Calculated properties

PBEsol gives K4Ta2Sb2O11N (Amm2) (small pair separation) a minimum N–N separation of 2.705 Å.